Calculated properties

ordered Mg0.25Cd0.75Se [P-43m]; PET-MAD-S 1.6 (machine-learned potential); energy of mixing from MgSe and CdSe in the F-43m structure: 2.108 meV/atom